Computed values

Formula & Theory & Result \\
\hline
(101̄1) GB in Ru with C and O interstitials at sites 1 and 2 respectively & PET-MAD (a learned potential) & segregation energy per defect -0.723 eV; boundary energy -1.36 J/m²; excess volume 0.871 Å \\
O-doped Cu Σ7(123) grain boundary (interstitial site 1) & PET-MAD (a learned potential) & segregation energy per defect -0.86 eV; boundary energy 0.348 J/m²; excess volume 0.528 Å \\
Σ13(320) molybdenum grain boundary decorated with carbon interstitially in voids 1 and 3 and substitutionally at the compressed site & PET-MAD (a learned potential) & segregation energy per defect -0.919 eV; boundary energy 0.453 J/m²; excess volume 0.486 Å \\
Mo Σ5(100) twist GB (model 2, Mo vacancy at the tight site) & PET-MAD (a learned potential) & segregation energy per defect -1.63 eV; boundary energy 2.60 J/m²; excess volume 0.265 Å \\
Σ3 twist (110) grain boundary in Cu, second form, with S for its roomy atom & PET-MAD (a learned potential) & segregation energy per defect -0.517 eV; boundary energy 0.487 J/m²; excess volume 0.830 Å \\
a Σ5 twist (100) grain boundary in Cu with its roomy atom taken out & r²SCAN (our DFT code, on a learned potential's structure, coarse mesh) & segregation energy per defect -0.739 eV; boundary energy 1.11 J/m² \\
Σ5(210) boundary in rhodium with Si occupying interstice 1 and P occupying interstice 2 & PET-MAD (a learned potential) & segregation energy per defect -0.969 eV; boundary energy -0.548 J/m²; excess volume 1.66 Å \\
a (10-13) grain boundary in Ru with its roomy atom taken out & r²SCAN (VASP, on a learned potential's structure, coarse mesh) & segregation energy per defect -0.273 eV; boundary energy 2.73 J/m² \\
Σ = 13 (510) molybdenum grain boundary with S inserted in cavity 1 and a second S in place of the tightly packed Mo atom & r²SCAN (our DFT code, relaxing) & segregation energy per defect -2.50 eV; excess volume 1.12 Å; specific resistance 1.457 fΩ m² \\
(101̄3) GB in Ru with S inserted in interstice 1 & PET-MAD (a learned potential) & segregation energy per defect -0.274 eV; excess volume 0.461 Å \\
a Σ11(113) grain boundary in Rh with Si for its tight atom & r²SCAN (VASP, on a learned potential's structure, coarse mesh) & segregation energy per defect 0.0626 eV; boundary energy 0.574 J/m² \\
a Σ17(530) grain boundary in W, second form, with B in hole 1 and C in hole 2 & r²SCAN (our DFT code, relaxing) & segregation energy per defect -3.68 eV; boundary energy -1.16 J/m²; excess volume 0.487 Å; specific resistance 1.335 fΩ m² \\
Σ5(310) grain boundary in Mo with C in hole 3 and O for its roomy atom and O for its tight atom & PET-MAD (a learned potential) & segregation energy per defect -1.50 eV; excess volume 1.96 Å \\
Σ13(320) grain boundary in Ir with substitutional Cl at the loose site & PET-MAD (a learned potential) & segregation energy per defect -2.52 eV; excess volume 1.18 Å \\
a Σ9(114) grain boundary in Cu with C in hole 1 & r²SCAN (our DFT code, relaxing) & segregation energy per defect -0.222 eV; boundary energy 0.58 J/m²; excess volume 0.435 Å \\
a Σ7(123) grain boundary in Mo with S in hole 1 and C in hole 3 and S for its tight atom & r²SCAN (our DFT code, relaxing) & segregation energy per defect -1.96 eV; excess volume 1.62 Å; specific resistance 1.715 fΩ m² \\
Σ = 9 (221) CSL boundary in tungsten (cell multiplied by 2) with S in place of the tightly packed W atom & r²SCAN & segregation energy per defect -3.40 eV; boundary energy 2.10 J/m²; excess volume 0.463 Å; specific resistance 1.430 fΩ m² \\
a Σ11(332) grain boundary in Cu with O in hole 2 and S for its tight atom & r²SCAN & segregation energy per defect -0.548 eV; boundary energy 0.203 J/m²; excess volume 0.963 Å; specific resistance 0.7284 fΩ m² \\
W Σ3(112) with substitutional P at the expanded GB site & PET-MAD (a learned potential) & segregation energy per defect -1.14 eV; excess volume 1.00 Å \\
Σ17(530) grain boundary in Cu with C in hole 2 and O in hole 3 and C for its roomy atom & PET-MAD (a learned potential) & segregation energy per defect -0.969 eV; boundary energy -0.345 J/m²; excess volume 0.898 Å \\
a Σ5 twist (100) grain boundary in Co, second form, with B in hole 1 and S in hole 2 and B in hole 3 & PET-OMATPES (a learned potential) & segregation energy per defect -1.94 eV; boundary energy -1.41 J/m²; excess volume 0.784 Å \\
Σ9(221) boundary in copper with carbon in interstices 1 and 3 and the host atoms at the spacious and tightly packed sites replaced by carbon and sulfur respectively & PET-MAD (a learned potential) & segregation energy per defect -0.57 eV; boundary energy -1.03 J/m²; excess volume 2.26 Å \\
(112̄1) GB in Ru with C inserted in interstice 1 & r²SCAN & segregation energy per defect -0.621 eV; boundary energy 0.545 J/m²; excess volume 0.347 Å; specific resistance 0.6593 fΩ m² \\
Σ13(510) grain boundary in Co (second structure) with vacancies at both the loose site and the tight site & PET-MAD (a learned potential) & segregation energy per defect -1.10 eV; boundary energy 2.36 J/m²; excess volume 0.491 Å \\